DFT results

With r2SCAN meta-GGA, we obtain for Ca2MnO2Cl2 in I4/mmm (remark: doubtful: it includes the strain energy of another functional's geometry) a formation energy of -2.55 eV per atom.
With HSE06 hybrid DFT, we obtain for MgIn2ZnF6 in Fm-3m (remark: doubtful: it includes the strain energy of another functional's geometry) a formation energy of -2.47 eV per atom.
Calculations on TiTaCu2 in P-6m2, no. 187 with optB88-vdW (remark: doubtful) yield a mean Fermi velocity of 2.586 10⁵ m/s.
Calculations on MnFe2Ni3 in P2/m, no. 10 with MEAM (force field) yield a bulk modulus of 172 GPa.
Calculations on ordered PbSe0.8Te0.2 in R3m, no. 160 with HSE06 hybrid DFT yield a calculated smallest direct gap of 1.728 eV and a hole mass (harmonic mean over directions) of 0.560 m_e.
Calculations on HfScZn2 in Fm-3m, no. 225 with DFT (PBEsol) (remark: without LO-TO splitting) yield a highest zone-center phonon of 228 cm⁻¹.
Calculations on In7PAs6 in R3m, no. 160 with rev-vdW-DF2 (remark: doubtful: it includes the strain energy of another functional's geometry) yield a formation energy of -0.18 eV per atom.
With MS0, we obtain for HfAu2Zn in Fm-3m a formation energy of -0.55 eV per atom.
Calculations on Ti4RuPd in P4/mmm, no. 123 (-3% biaxial strain parallel to (001), zero out-of-plane strain) with PET-MAD-S 1.6 (machine-learned potential) yield an energy relative to the unstrained cell of 27.17 meV/atom and a mean in-plane stress, positive in tension of -9.712 GPa.
With HSE06 hybrid DFT, we obtain for CaLaAu2As2 in P-3m1, no. 164 a volume of 23.3 Å³ per atom.
Calculations on ScHf2N3 in P-3m1, no. 164 with DFT (PBEsol) yield a bulk modulus of 257 GPa.
Calculations on TiCo2Ni in P4/mmm, no. 123 with r2SCAN-L yield a magnetic moment of 0.45 μB per atom.
With PET-MAD-S 1.6+D3(BJ) (machine-learned potential), we obtain for In4TeSe2S in Cm, no. 8 a lowest optical phonon at the zone centre (negative if imaginary) of 36.80 cm⁻¹.
Calculations on LaScGe2O7 in C2, no. 5 with DFT (PBEsol) yield a shear modulus (Hill average) of 44.85 GPa, a Young's modulus (Hill average) of 119.4 GPa, a Poisson's ratio (Hill average) of 0.331, a longitudinal speed of sound in a polycrystal of 6.022 km/s and a transverse speed of sound in a polycrystal of 3.028 km/s.
Calculations on LiScO2 in I41/amd, no. 141 with BLYP yield a volume of 10.8 Å³ per atom.
Calculations on LaAgTe in P4/nmm, no. 129 (+0.75% axial strain in the [100] direction) with DFT (PBEsol) (remark: without LO-TO splitting) yield a highest zone-center phonon of 147 cm⁻¹.
Calculations on CsCl-type H4NF with SCAN0 yield a calculated smallest direct gap of 10.20 eV.
Calculations on AgCu2Sn2 in P-6m2, no. 187 with DFT-LDA yield a density of states within about 0.2 eV of the Fermi level of 0.346 states/eV per atom, a shear modulus (Hill average) of 12.12 GPa, a Young's modulus (Hill average) of 34.92 GPa, an elastic constant C11 of 125.8 GPa, an elastic constant C12 of 118.6 GPa and an elastic constant C13 of 52.07 GPa.
With PET-MAD-S 1.6 (machine-learned potential), we obtain for YScInN3 in P3m1, no. 156 (-2.25% biaxial strain parallel to (10-10), zero out-of-plane strain) an energy relative to the unstrained cell of 18.05 meV/atom and a mean in-plane stress, positive in tension of -10.62 GPa.
With HSE06 hybrid DFT, we obtain for B20 NiSi in P213, no. 198 (+1.2% axial strain in the [111] direction) a density of states within about 0.2 eV of the Fermi level of 0.248 states/eV per atom, an energy relative to the unstrained cell of 1.118 meV/atom and a uniaxial stress, positive in tension of 2.455 GPa.
With DFT (PBEsol), we obtain for Ti2CuPtGa2 in P-6m2, no. 187 a bulk modulus of 159 GPa.
Calculations on BaMn2Bi2 in I4/mmm, no. 139 (1 GPa) with BEEF-vdW yield a volume of 29.5 Å³ per atom.
With HSE06 hybrid DFT, we obtain for CSi3 in R-3m, no. 166 a density of states within about 0.2 eV of the Fermi level of 0.130 states/eV per atom.
Calculations on MgPb2Se3 in P-3m1, no. 164 (ε_biax = +2.4% in the (0001) plane) with DFT (PBEsol) (remark: without LO-TO splitting) yield a highest zone-center phonon of 215 cm⁻¹.
With DFT (PBEsol), we obtain for ordered Sc0.6In0.4N in I4/mmm, no. 139 a formation energy of -1.14 eV per atom.
With r2SCAN-L, we obtain for Ca2InGaN2 in P4mm (at 3 GPa) a calculated band gap of 0.00 eV.
With SCAN0, we obtain for CaMg2Bi2 in P-3m1 (+1.5% biaxial strain in the (0001) plane) a calculated smallest direct gap of 1.488 eV.
Calculations on Zn5SSe2Te2 in I4mm, no. 107 with LDA+SOC yield a formation energy of -0.33 eV per atom.
With HSE06 hybrid DFT, we obtain for Mg4RhAg in P4/mmm, no. 123 (1.5 GPa) a volume of 17.7 Å³ per atom.
Calculations on PbCdSn2Te2Se2 in Pmmm, no. 47 with r2SCAN meta-GGA yield a volume of 29.4 Å³ per atom.
With optB86b-vdW, we obtain for Si2Sb2Te3Se3 in P1, no. 1 a formation energy of -0.21 eV per atom.
With rev-vdW-DF2, we obtain for Al2Se2S in Cm a calculated band gap of 2.15 eV.